Computed values

Within optB88-vdW//r²SCAN+rVV10, the reaction HfCpCl3 → Hf(C5H5)Cl2* + Cl* (HfCpCl3 = trichloro(cyclopentadienyl)hafnium) at a full inhibitor layer of aniline (bound by aniline → C6H6N* + ½ H2; 2.7 per nm²) on clean W(110) (surface cell area 1.48 nm²) (remark: not checked against measurements) is found to have a reaction energy (from the separated reactants to the adsorbed products) of -0.72 eV.